Calculated properties

When gaseous i-C3F7CN (name: heptafluoroisobutyronitrile) is calculated with binary-encounter-Bethe (BEB) theory on Hartree-Fock orbitals with an ωB97M-V threshold (remark: not checked against measurements), the electron energy at the ionization cross section maximum is 121 eV.

We ran HSE06-D3//r2SCAN+rVV10 on H2S adsorbed on bare AlN(10-10) (coverage 1.08 per nm², reacted: split into SH (on Al) and H (on N), 1 S-H bond opened) (remark: not checked against measurements) and found that its energy change on reactive adsorption of the gas-phase molecule (negative if exothermic) is -3.04 eV.

We ran r2SCAN+rVV10 on the reaction MoOCl3* + H2 → MoHCl3(OH)* (with further changes of bonds) on amorphous HfO2 with 6.7 OH per nm², carrying the product of MoOCl4 → MoOCl3* + Cl* (1.19 nm² cell) (remark: not checked against measurements; one patch of a glass that a learned potential made; other bonds change too; the precursor's own reaction is doubtful; the reference surface relaxed to a lower form) and found that its activation energy from the adsorbed state is 1.81 eV, its ΔE‡ relative to the separated reactants is 1.78 eV and its energy of the adsorbed products relative to the separated reactants, with surface annealing is 0.15 eV.

When the surface dissociation step C2H4(ad) → 2 CH2(ad) on copper(111) is calculated with harmonic transition-state theory on RPBE//rev-vdW-DF2 (remark: the saddle has no imaginary mode on a rigid slab), the 300 °C reverse rate constant per site at unit coverages, log10(k/s⁻¹) is 11.5 and the log10 of the reactive uptake coefficient per gas-surface collision at T = 300 °C is -21.7.

We ran RPBE on interstitial Cl in Al3Zr (I4/mmm) (D023 structure) (remark: not checked against measurements; a host atom left its site as it relaxed) and found that its ΔEf relative to the most stable Cl site (Al-rich limit set by E_f = 0 for a native defect) is 3.04 eV, its ΔEf relative to the most stable Cl site (Zr-rich limit set by E_f = 0 for a native defect) is 1.81 eV and its defect formation energy relative to the lowest-energy Cl site, with chemical potentials halfway between their extremes is 1.82 eV.

When the Σ27 (115)[1-10] symmetric tilt grain boundary in rock-salt TiC is calculated with r2SCAN (remark: not checked against measurements), the W_sep (to plain, relaxed crystal faces) is 4.40 J/m² and the perfect-crystal cleavage energy for the planes of the boundary is 6.28 J/m².

We ran HSE06 on r2SCAN geometries on 4H-SiC (P63mc) with As on 2.08% of the C sites (1.0×10²¹ cm⁻³) (periodic array of neutral dopants, site beside 4 Si (hexagonal), at the undoped r2SCAN lattice, site symmetry 3m, no spin-orbit coupling) (remark: not checked against measurements) and found that its calculated intrinsic band gap of the host material is 3.136 eV.

We ran HSE06-D3(BJ)//r2SCAN+rVV10 with a CCSD(T) cluster correction on the reaction O-SiH3* + NH2 → O-SiH2* + NH3 (hydrogen abstraction by a radical; following O-H* + SiH3(NiPr2) → O-SiH3* + HNiPr2; the grafted Si is bonded to one O of the surface) on α-cristobalite SiO2(101) with 4.9 single silanols per nm² (1.63 nm² cell) (remark: not checked against measurements) and found that its reaction energy after byproduct desorption, relative to the separated reactants is -0.68 eV, its ΔE_rxn from separated reactants to products still adsorbed on the surface is -1.24 eV and its desorption energy E_des of the gaseous product is 0.56 eV.